Simulation summary

Within PET-OMAD-S (machine-learned potential), Ge3 Si1 [P-4m2] is found to have a bulk modulus of 70 GPa.
CsCl-type ScAu was studied in PBEsol, where its bulk modulus equals 117 GPa.